{"formula": "(2×1)-reconstructed Si(100) surface with each dimer atom capped by a single H", "case": "band of the Hf-N stretch of N bonded to two C and Hf (mixed with the rock of CH3 bonded to C; skeletal bend at N bonded to two C and Hf; one mode per cell) at the reacting site after the step Si-H* + Hf(NEt2)4 → Si-Hf(NEt2)3* + HNEt2, 1.2 nm² cell", "xc": "DFT-PBEsol", "remark": "not checked against measurements; the product may have lower forms", "IR band intensity per simulation cell (electric field along the surface normal) [km/mol]": 2.7}
{"formula": "anatase TiO2", "sg": "I41/amd", "case": "Sc on Ti's site, net spin 0 μB at charge +1 and 1 μB at charge 0", "xc": "DFT (r2SCAN)", "remark": "the same atoms are lower as another defect; the spin is unsure; may be a broken-symmetry spin state; the host also self-traps holes; such energies were too low in their lab check", "vertical photoionisation energy for hole release from charge state +1 [eV]": 1.01}
{"formula": "next NH adsorbed on the (321) face of molybdenum with an existing adlayer of 14.4 NH/nm²", "case": "1.11 nm² cell", "xc": "r2SCAN+rVV10//rev-vdW-DF2", "remark": "the same calculation in rev-vdW-DF2 missed its lab check on clean surfaces; the search may have missed a lower arrangement of the layer", "reaction energy of formation from gaseous NH3 and gaseous H2 [eV]": -0.44, "shift in adsorption energy vs. the clean surface (positive if weaker) [eV]": 1.00}
{"formula": "Pca2₁ Hf0.5Zr0.5O2 with Ba on 6.25% and W on 6.25% of the cation sites", "case": "stress-free, one quasi-random Hf14Zr14Ba2W2O64 cell, uniform polarization reversal through the tetragonal structure", "xc": "r2SCAN+rVV10", "remark": "not checked against measurements; the tetragonal structure is distorted", "switching barrier Eb [meV per formula unit]": 12.2, "ΔE(reversed − initial), same dopant site occupancy [meV per formula unit]": -17.4, "spontaneous polarisation along c, taken as half the switched charge [μC/cm²]": 42.8}
{"formula": "polar orthorhombic (Pca21) ZrO2 with Sn on 6.25% of the cation sites", "case": "(111) film at +2% biaxial strain, one quasi-random Zr30Sn2O64 cell, uniform polarization reversal with the polar and spacer layers swapping roles", "xc": "r2SCAN+rVV10", "anion switching displacement relative to the cations (mean) [angstrom]": 0.484, "path-averaged dynamical charge of the anion [e]": -1.93}
{"formula": "AlSb", "sg": "F-43m", "case": "in tension along [110], other stresses relaxed", "xc": "DFT (r2SCAN)", "transverse strain along [001] at 15% tensile strain [%]": -7.7, "transverse strain along [001] at 17.5% tensile strain [%]": -9.2, "transverse strain along [001] at 20% tensile strain [%]": -10.7, "transverse strain along [001] at 22.5% tensile strain [%]": -12.8, "transverse strain along [001] at 25% tensile strain [%]": -15.3, "transverse strain along [001] at 27.5% tensile strain [%]": -18.1}
{"formula": "α-cristobalite SiO2(101) with an F coverage of 4.9 nm⁻²", "case": "ligand transfer F* + CF3COOH → CF3COO* + HF, which hands CF3COO to a top Si atom (originally bonded to 3 O and 1 F), 1.63 nm² cell", "xc": "transition-state theory on r2SCAN+rVV10", "remark": "this method missed its lab check on barriers", "common logarithm of the reaction frequency per free site in s⁻¹ at 150 °C, gas supplied at 1 Torr": -7.9, "common logarithm of the reaction frequency per free site in s⁻¹ at 250 °C, gas supplied at 1 Torr": -6.4, "common logarithm of the reaction frequency per free site in s⁻¹ at 350 °C, gas supplied at 1 Torr": -5.4, "common logarithm of the elementary-step rate constant in s⁻¹ at 150 °C, referenced to the adsorbed state": -1.6, "common logarithm of the elementary-step rate constant in s⁻¹ at 250 °C, referenced to the adsorbed state": 0.9, "common logarithm of the elementary-step rate constant in s⁻¹ at 350 °C, referenced to the adsorbed state": 2.6}
{"formula": "Mo(CO)6 adsorbed on the silicon-terminated (112) face of tetragonal MoSi2 already covered with 6.1 chlorine atoms per square nanometer", "case": "surface cell area 1.65 nm²", "xc": "optB88-vdW//rev-vdW-DF2", "remark": "the same calculation in rev-vdW-DF2 missed its lab check on clean surfaces; the surface itself rearranges; the search may have missed a lower arrangement of the layer; may include a further rebuilding of the surface", "ΔE_ads (negative for stable adsorption) [eV]": -0.72}
{"formula": "surface reaction SiH2N(C(CH3)(NCH3))(CH3)(ads) → Me-amd(ads) + SiH2(ads) on CoSi2(110) (Co/Si termination)", "case": "Me-amd: N,N'-dimethylacetamidinate", "xc": "optB88-vdW//rev-vdW-DF2", "remark": "not checked against measurements", "ΔrE for separately adsorbed species [eV]": -0.06}
{"formula": "V_O defect in the interface region of a-ZrO2 on a-Al2O3", "case": "0.6 Å into the amorphous ZrO2 from interface 1, at a site bonded to 3 Zr", "xc": "DFT (r2SCAN)", "remark": "one site in one model; the glass itself may hold the carrier; not converged with the cell's size; the same calculation in HSE06 missed its lab check", "defect level (+1/0) above EV of a-ZrO2 [eV]": 3.28}
{"formula": "zinc-blende GaP", "sg": "F-43m", "case": "interstitial P, charge -1, C2 symmetry, local vibrational mode: the 3rd highest of 4 found about its light atoms, in a phonon gap", "xc": "DFT (r2SCAN)", "angular deviation from ⟨111⟩ of the motion of the phosphorus atom in the defect [degrees]": 6}
{"formula": "amorphous In-Ga-Zn oxide (In:Ga:Zn = 2:1:3)", "case": "O atom (bonded to 4 Zn; 2.26 Å from the defect) at interstitial H (charge +1; as a hydroxyl; nearest metals Zn at 2.2 Å, Zn at 2.4 Å, Zn at 2.4 Å, Zn at 2.5 Å and Zn at 3.2 Å)", "xc": "DFT (r2SCAN)", "remark": "such values missed their lab check; a learned potential made the glass; includes a lasting rearrangement of the glass", "¹⁷O QCC (C_Q) [MHz]": 3.14, "asymmetry parameter η of the electric field gradient tensor": 0.68}
{"formula": "model of the nitrided Si(001)–SiO2 interface", "case": "Si dangling bond (backed by three Si) with N in place of the Si (charge 0; 1.8 Å into the Si from the interface; nearest its centre are N at 0.0 Å, Si at 1.8 Å and Si at 1.8 Å) in a stack", "xc": "PBEsol on HSE06 geometries", "remark": "atoms' shifts narrowly missed their lab check; one small model of the interface", "defect-induced initial-state Si 2p CLS of a single atom at 4.1 Å from the centre of the defect [eV]": 0.05, "defect-induced initial-state O 1s CLS of a single atom at 4.2 Å from the centre of the defect [eV]": -0.05}
{"formula": "Hf(cyclo[CCHCHCHCH])Cl adsorbed on Hf/N-terminated HfN(100)", "xc": "rev-vdW-DF2", "remark": "this method missed its lab check", "E_f (vs. Hf(s), CH4(g), HCl(g), H2(g)) [eV]": 2.11}
{"formula": "InAlP2 (P-4m2) doped with silicon to 3.4×10²⁰ cm⁻³ (3.12% of the indium sites)", "case": "ordered alloy, periodic array of neutral dopants, at the undoped r2SCAN lattice, no spin-orbit coupling", "xc": "TASK on r2SCAN geometries", "remark": "not checked against measurements", "dopant-induced shift of the lowest CBM sublevel [eV]": -0.108, "unfolded spectral weight of the lowest component of the split conduction band minimum [%]": 85, "ΔEC on doping, 2nd-lowest sublevel of the split edge [eV]": 0.394, "CB-edge spectral weight in the 2nd-lowest split level [%]": 13}
{"formula": "a-In–Ga–Zn–O with cation ratio In:Ga:Zn = 1:2:1", "case": "Ga atom (bonded to 4 O; to 5 O without the defect; 2.51 Å from the defect) at an O vacancy holding one H (charge +1; as H on metal; the missing O was bonded to 2 In, 1 Ga and 1 Zn; nearest metals Zn at 2.0 Å, In at 2.2 Å, In at 2.3 Å, Ga at 2.5 Å and In at 3.3 Å)", "xc": "DFT (r2SCAN)", "remark": "not checked against measurements; a learned potential made the glass; without the cell's charged background, about 0.2 eV higher per unit of positive charge; with the core hole its sign may differ", "initial-state Ga 1s core-level binding energy shift relative to the Ga average in the defect-free film [eV]": -0.07, "Ga 1s binding energy shift in the initial-state approximation, relative to the same atom without the defect [eV]": 0.12}
{"formula": "Ti(NMe2)4 adsorbed on hydroxylated bixbyite In2O3(111), with 3.4 bridging OH per nm²", "case": "coverage 0.56 per nm², intact", "xc": "rev-vdW-DF2//r2SCAN+rVV10", "remark": "not checked against measurements; a bond of the surface opens", "binding energy to the surface (negative if bound) [eV]": -1.16}
{"formula": "clean β-Si3N4(10-10) slab", "case": "surface N atom (bonded to 3 Si; 2.0 Å below the adsorbate-free surface's top heavy atom; one of 2 alike) beside intact adsorbed acetic acid, coverage 0.76 per nm²", "xc": "r2SCAN+rVV10", "remark": "at best metastable, as a reacted form is lower; a bond of the surface opens", "d_min(N–Si) [angstrom]": 1.76, "maximum bond distance r_max(N–Si) [angstrom]": 1.79}
{"formula": "4H-SiC", "sg": "P63mc", "case": "B on Si's site next to interstitial F, 4H polytype, charge -1, spin 1/2, on the quasi-cubic site of Si, about C1 symmetry, nucleus: Si with 4 C at 1.83 to 1.91 Å, 1.83 Å from the atom with the most spin", "xc": "hybrid DFT (HSE06)", "remark": "this charge is never the stable one; the isotropic part lacks core polarization", "²⁹Si principal hyperfine coupling constant (smallest in magnitude) [MHz]": -23.6, "median-magnitude eigenvalue of A(²⁹Si) [MHz]": -24.3, "largest-magnitude principal value of the ²⁹Si hyperfine tensor [MHz]": -26.7}
{"formula": "single Pt adatom on monolayer h-BN under 3% of biaxial tension", "xc": "transition-state theory on HSE06//r2SCAN+rVV10 with r2SCAN+rVV10's prefactor", "remark": "the same calculation in r2SCAN+rVV10 missed its lab check on barriers", "surface-diffusion hop rate per path, lowest-barrier direction, 25 °C [s⁻¹]": 0.87, "surface-diffusion hop rate per path, lowest-barrier direction, 100 °C [s⁻¹]": 260, "surface-diffusion hop rate per path, lowest-barrier direction, 250 °C [s⁻¹]": 170000, "surface-diffusion hop rate per path, lowest-barrier direction, 400 °C [s⁻¹]": 6.1e+06}
{"formula": "Al(100) slab, initially bare, with S surface coverage of 3.1 atoms per square nanometre", "case": "removal of one surface atom as Al(g), 1.27 nm² cell", "xc": "rev-vdW-DF2//r2SCAN+rVV10", "remark": "not checked against measurements; a rebuilt layer, which a real surface needn't reach; an upper bound", "E_removal (easiest site found, any ligands from the surface) [eV]": 3.57}
{"formula": "reaction Ru(cyclo[C(CH(CH2)(CH3))CHCHC(CH3)CHCH])(chd)* → Ru(chd)* + cyclo[C(CH(CH2)(CH3))CHCHC(CH3)CHCH]* on Ru(10-15)", "case": "chd: 1,3-cyclohexadiene", "xc": "harmonic transition-state theory on optB88-vdW//rev-vdW-DF2", "remark": "the same calculation in rev-vdW-DF2 missed its lab check on barriers; an adsorbate's ring lies on the surface, and has nearly left its metal; the barrier may be too low, as DFT didn't follow the whole path", "log10 of the forward rate coefficient in s⁻¹ at 200 °C": 12.2, "log10 of the forward rate coefficient in s⁻¹ at 300 °C": 12.3, "log10 of the forward rate coefficient in s⁻¹ at 400 °C": 12.4}
{"formula": "platinum", "sg": "Fm-3m, #225", "case": "open step along [11-2] on the (111) surface, unreconstructed, one layer high, from the vicinal (132) surface with terraces 5.5 Å wide, for the Pt atom with 9 neighbours within 3.32 Å", "xc": "DFT-PBEsol", "outward displacement from the bulk position normal to the vicinal surface [angstrom]": 0.00, "average bond length change relative to bulk [%]": -0.9, "mean energy of the filled d states (EF set to zero) [eV]": -2.87}
{"formula": "zirconium(IV) carbide", "sg": "Fm-3m, #225", "case": "iron diffusing by the vacancy mechanism, on C's site, paired with a vacancy of C, rich limits set by the pure elements or spontaneous vacancies, ignoring other compounds", "xc": "PBEsol on r2SCAN geometries", "remark": "the same calculation in r2SCAN missed its lab check; diffusion in real samples may be far faster", "activation energy for diffusion including vacancy formation in the zirconium-rich limit [eV]": 1.59, "activation energy for diffusion including vacancy formation in the carbon-rich limit [eV]": 2.56}
{"formula": "molybdenum monophosphide", "sg": "P-6m2, #187", "case": "rhodium diffusing by the vacancy mechanism, on P's site, paired with a vacancy of P", "xc": "optB86b-vdW on r2SCAN geometries", "remark": "not checked against measurements; an upper bound; activation energies built on it missed their lab check", "Em in the (001) plane [eV]": 1.92, "upper bound on the barrier to 3D long-range migration, Em [eV]": 3.45, "maximum saddle-point energy of the dopant-moving jumps, with the lowest dopant–vacancy pair as zero [eV]": 1.23}
{"formula": "beta-gallium sesquioxide", "case": "pair made of a magnesium substitutional on gallium and a carbon substitutional on oxygen (MgGa–CO), charge 0, spin 1/2, on the O site with 3 Ga at a mean 1.91 Å and the Ga site with 6 O at a mean 2.00 Å, about C1 symmetry, nucleus: O with 3 Ga at 1.82 to 2.00 Å, 2.74 Å from the atom with the most spin", "xc": "hybrid DFT (HSE06)", "atomic p spin population ρp (PAW sphere) [electrons]": 0.020}
{"formula": "Si dangling bond (three C back bonds) near the interface of SiO2 with the polar faces of 4H-SiC", "case": "0.8 Å into the 4H-SiC from interface 1, the Si face, (0001), of 4H-SiC against SiO2, total charge -1, reaction: Si-H → bare Si + H in a nearby bond", "xc": "DFT (r2SCAN)", "remark": "one path at one site in one model; more than one step, with one saddle converged; the same calculation in HSE06 missed its lab check", "energy of the transition state relative to the neutral passivated site alone and an electron at the conduction edge of 4H-SiC [eV]": 3.86}
{"formula": "dicobalt hexacarbonyl tert-butylacetylene adsorbed on fluorinated bixbyite Y2O3(111), with 3.1 bridging F per nm²", "case": "coverage 0.52 per nm², intact", "xc": "rev-vdW-DF2//r2SCAN+rVV10", "remark": "not checked against measurements; a bond of the surface opens", "binding energy to the surface (negative if bound) [eV]": -1.18}
{"formula": "bare MnO(100) surface", "case": "reaction Mn* + AlCl3(g) → [1 Al in Mn's place, with 1 Cl adsorbed]* + MnCl2(g) at a top Mn atom (originally bonded to 5 O), 1.35 nm² cell", "xc": "r2SCAN+rVV10", "remark": "not checked against measurements", "reaction energy for the conversion step [eV]": -1.10}
{"formula": "dinickel silicide", "sg": "Pnma, #62", "case": "scandium substitutional on silicon (ScSi), rich limits set by the pure elements or spontaneous vacancies, ignoring other compounds", "xc": "optB86b-vdW on r2SCAN geometries", "remark": "not checked against measurements", "dissolution energy of Sc from bulk Sc (Ni-rich) [eV]": -1.17, "dissolution energy of Sc from bulk Sc (Si-rich) [eV]": 0.44}
{"formula": "aluminium nitride", "case": "rhenium substitutional on aluminum (ReAl), net spin 1 μB at charge -1 and 0 μB at charge -2, in a metastable form at charge -1", "xc": "hybrid DFT (HSE06)", "generalised configuration coordinate offset ΔQ between the -1 and -2 charge states [amu^½ Å]": 2.86, "largest atom displacement on changing charge state, -1/-2 [angstrom]": 0.18}
{"formula": "SiH3CH3/IrSi(011) (b < a < c setting, Si-terminated) with 7.6 Si/nm² preadsorbed", "case": "1.57 nm² cell", "xc": "rev-vdW-DF2", "remark": "this method missed its lab check on clean surfaces; it may split as it lands", "shift in adsorption energy vs. the clean surface (positive if weaker) [eV]": -0.01}